Simulation summary

Formula & Case & Method & Remark & Result \\
\hline
pristine (100) surface of TiN & bis(ethylcyclopentadienyl)ruthenium adsorbed on a full inhibitor layer of p-toluidine (bound by toluidine → C7H8N* + ½ H2; 5.6 per nm²), 1.78 nm² cell, gas at 10 Pa & transition-state theory on optB88-vdW//r2SCAN+rVV10 & not checked against measurements; with estimated vibrations & base-10 logarithm of the equilibrium fractional coverage of the intact adsorbate at 250 °C, without reactions -7.9 \\
amorphous HfO2 with 6.7 OH per nm² & reaction O-H* + Hf(NMe2)4 → O-Hf(NMe2)3* + HNMe2 (Hf(NMe2)4 = tetrakis(dimethylamido)hafnium) at a full inhibitor layer of (3-aminopropyl)triethoxysilane (bound by APTES + H* → SiC7H18NO2* + C2H6O; 1.7 per nm²), 1.19 nm² cell & optB88-vdW//r2SCAN+rVV10 & not checked against measurements; one patch of a glass that a learned potential made & adsorbed-product state energy with respect to the isolated reactants -0.29 eV \\